First-principles data

Q: What does r2SCAN+rVV10 give for PdS2Br6 in P-1 (at 4 GPa)?
A: The electron band mass is 0.49 m_e.

Q: What does HSE06+D3 give for tetragonal CHN (at 4 GPa)?
A: The electron band mass is 1.21 m_e.

Task: estimate the r2SCAN+rVV10 result for HfMnCu2S4 in I-42m (ε_biax = +1% in the (010) plane).
Answer: electron band mass 1.11 m_e

Q: What does PBEsol give for MnBeS2 in I-42d (at 4.5 GPa) (remark: doubtful: two programs disagree under PBEsol)?
A: The electron band mass is 2.44 m_e.

Q: What does LDA give for Cu6SrF8 in R-3?
A: The electron band mass is 0.98 m_e.

Task: estimate the optPBE-vdW result for AsS2 in C2/m.
Answer: electron band mass 0.59 m_e

Task: estimate the r2SCAN+D3(BJ) result for As2STe2 in P2/m.
Answer: electron band mass 0.11 m_e

Task: estimate the PBEsol result for Cu2CdSiSeS3 in P1.
Answer: electron band mass 0.15 m_e

Q: What does HSE06 give for orthorhombic tridymite (SiO2) in C222_1 (+5.4% shear, axes [001] and [100])?
A: The electron band mass is 0.56 m_e.
When SiO2 (amorphous) is measured, the electron mass is 0.5 m_e (film, tunnelling effective mass, thermally grown thin oxide, Fowler-Nordheim tunnelling).

Q: What does AK13 give for GaS in Cmcm (remark: doubtful)?
A: The electron band mass is 0.61 m_e.

Q: What does TASK give for AlLiSiGeO6 in P2 (ε_biax = +0.5% in the (010) plane)?
A: The electron band mass is 0.61 m_e.

Task: estimate the PBEsol result for Cs2InBiBr6 in Fm-3m.
Answer: electron band mass 0.08 m_e

Q: What does AM05 give for BaAl2In2O7 in P63/m (at 4.5 GPa)?
A: The electron band mass is 0.37 m_e.

Task: estimate the HSE06 result for PbNiH6 in R-3m.
Answer: electron band mass 0.29 m_e

Q: What does PBEsol give for ZnMg5S4TeSe in Pm?
A: The electron band mass is 0.23 m_e.

Task: estimate the HSE06 result for Ga2BN3 in Imm2.
Answer: electron band mass 0.30 m_e

Task: estimate the HSE12 result for Cd4OTe3 in P3m1.
Answer: electron band mass 0.12 m_e

Task: estimate the WC result for LiInGeS4 in I-4.
Answer: electron band mass 0.35 m_e

Q: What does AM05 give for Li2CP2 in I4/mmm (remark: doubtful)?
A: The electron band mass is 0.33 m_e.

Task: estimate the PBEsol result for In6WO12 in R-3.
Answer: electron band mass 0.24 m_e

Q: What does HLE17 give for Al2In2STe3 in P3m1?
A: The electron band mass is 0.25 m_e.

Task: estimate the r²SCAN result for BaSrO4 in C2/m.
Answer: electron band mass 0.58 m_e

Q: What does r²SCAN give for Bi2MgO4 in C2/m (at 3 GPa)?
A: The electron band mass is 0.70 m_e.

Q: What does PBEsol give for Cd3STe2 in Imm2?
A: The electron band mass is 0.07 m_e.